Simulation summary

- reaction Co(tmeda)Cl2* + Si* → Co(tmeda)Cl* + SiCl* on Si-terminated CoSi2(111), tmeda: tetramethylethylenediamine: rev-vdW-DF2 (remark: the barrier may be too low, as DFT didn't follow the whole path) breaking Co-Cl bond distance at the TS 2.36 Å, r(Cl···Si) of the newly forming bond in the transition structure 2.70 Å, ν‡ (magnitude of the imaginary frequency, fixed slab) 43 cm^-1, q$_{Bader}$(ads) at the TS -0.58 e, E$_{ZPE}$(TS) − E$_{ZPE}$(IS) 0.04 eV